First-principles data

- C11H14BrNO3S in P-1: r2SCAN+rVV10 electrons per atom (filled shells, N 2p) 4.1, band centre from the valence band top (filled shells, N 2p) -5.45 eV, electrons per atom (filled shells, S 3p) 1.6, band centre from the valence band top (filled shells, S 3p) -7.34 eV, electrons per atom (filled shells, Br 4p) 5.0, band centre from the valence band top (filled shells, Br 4p) -1.88 eV
- TlAsBr4 in C2/c: r2SCAN+rVV10 electrons per atom (filled shells, Br 4p) 5.3, band centre from the valence band top (filled shells, Br 4p) -2.02 eV
- CdAg2Cs2Cl6 in R-3m: r2SCAN+rVV10 electrons per atom (filled shells, Cs 5p) 6.0, band centre from the valence band top (filled shells, Cs 5p) -6.96 eV, electrons per atom (filled shells, Ag 4d) 9.9, band centre from the valence band top (filled shells, Ag 4d) -2.18 eV, electrons per atom (filled shells, Cd 4d) 10, band centre from the valence band top (filled shells, Cd 4d) -7.18 eV
- In5RhBa in P4/mmm: DFT (r2SCAN) electrons per atom (filled shells, In 5p) 2.0, band centre from the Fermi level (filled shells, In 5p) -2.59 eV
- CaNi2Pd in R-3m: DFT (r2SCAN) electrons per atom (filled shells, Ni 3d) 8.9, band centre from the Fermi level (filled shells, Ni 3d) -1.67 eV, electrons per atom (filled shells, Pd 4d) 9.5, band centre from the Fermi level (filled shells, Pd 4d) -3.19 eV
- Cu2BaSiSe4 in P3221: DFT (r2SCAN) electrons per atom (filled shells, Ba 5p) 6.0, band centre from the valence band top (filled shells, Ba 5p) -13.02 eV, electrons per atom (filled shells, Cu 3d) 9.8, band centre from the valence band top (filled shells, Cu 3d) -1.64 eV, electrons per atom (filled shells, Si 3p) 2.3, electrons per atom (filled shells, Se 4p) 4.9
- Ti4N3 in R-3m: DFT (r2SCAN) electrons per atom (filled shells, Ti 3d) 2.6, band centre from the Fermi level (filled shells, Ti 3d) -2.94 eV, electrons per atom (filled shells, N 2p) 4.2, band centre from the Fermi level (filled shells, N 2p) -5.45 eV
- Ga4MgY in Immm: DFT (r2SCAN) electrons per atom (filled shells, Y 4d) 2.3, band centre from the Fermi level (filled shells, Y 4d) -2.48 eV, electrons per atom (filled shells, Ga 4s) 1.1, band centre from the Fermi level (filled shells, Ga 4s) -6.96 eV, electrons per atom (filled shells, Ga 4p) 2.3, band centre from the Fermi level (filled shells, Ga 4p) -3.52 eV
- C14H8Cl2CuO4 in P21/c: r2SCAN+rVV10 electrons per atom (filled shells, O 2p) 4.7, band centre from the valence band top (filled shells, O 2p) -4.66 eV, electrons per atom (filled shells, Cl 3p) 5.1, band centre from the valence band top (filled shells, Cl 3p) -3.63 eV
- VMgTl2F6 in Fm-3m: r2SCAN+U electrons per atom (filled shells, F 2p) 5.7, band centre from the valence band top (filled shells, F 2p) -5.78 eV
- WNb14Ta in Cmmm: DFT (r2SCAN) electrons per atom (filled shells, Ta 5d) 3.9, band centre from the Fermi level (filled shells, Ta 5d) -1.72 eV, electrons per atom (filled shells, Nb 4d) 4.2, band centre from the Fermi level (filled shells, Nb 4d) -1.68 eV, electrons per atom (filled shells, W 5d) 4.9, band centre from the Fermi level (filled shells, W 5d) -1.88 eV
- WO5P in Pna21: r2SCAN+U electrons per atom (filled shells, W 5d) 3.2, band centre from the valence band top (filled shells, W 5d) -5.45 eV, electrons per atom (filled shells, P 3p) 1.0, band centre from the valence band top (filled shells, P 3p) -7.19 eV, electrons per atom (filled shells, O 2p) 5.0, band centre from the valence band top (filled shells, O 2p) -4.88 eV